DFT results

Ta2W4Mo (#166)
functional: LDA
remark: doubtful: it includes the strain energy of another functional's geometry
heat of formation: -0.12 eV per atom

MnNb2O6 (#12)
functional: WC
remark: doubtful: it includes the strain energy of another functional's geometry
heat of formation: -2.46 eV per atom

CaMgTe2 (#166)
functional: r2SCAN
heat of formation: -1.44 eV per atom

Ga5PAs4 (I-4)
functional: LDA
heat of formation: -0.35 eV per atom

Ti3RhMnCo (#139)
functional: HSE06
remark: doubtful
heat of formation: -0.41 eV per atom

BaPtTeO6 (#149)
functional: PBEsol
heat of formation: -1.49 eV per atom

Ga2Al2PSb2As (#5)
functional: PET-OMat-S (machine-learned potential)
heat of formation: -0.28 eV per atom

Mg4CuAg3Al4 (#10)
functional: r²SCAN+rVV10
heat of formation: -0.14 eV per atom

Y2RhNi (#123)
functional: MS-PBEl
heat of formation: -0.57 eV per atom

Li2BaHfO4 (#121)
functional: PBEsol
heat of formation: -2.72 eV per atom

TlNbO3 (P4mm)
functional: MS2
remark: doubtful: it includes the strain energy of another functional's geometry
heat of formation: -2.09 eV per atom

GeAs2S2Te2 (#160)
functional: revTPSS
remark: doubtful: it includes the strain energy of another functional's geometry
heat of formation: -0.03 eV per atom